Simulation summary

(001)-oriented monoclinic HfO2 on amorphous SiO2, Hf atom (bonded to 6 O at 1.92 to 2.20 Å; 5.3 Å from the defect's centre; 1.2 Å into the monoclinic HfO2 from the interface) at interstitial H (charge +1; 1.5 Å into the amorphous SiO2 from the interface) in a stack / r2SCAN ΔSCF on HSE06 geometries (remark: atoms' shifts narrowly missed their lab check; one small model of the interface; the frozen core made Hf's shifts 21% too large in test molecules) / change in the same atom's Hf 4f binding energy on introducing the defect 0.23 eV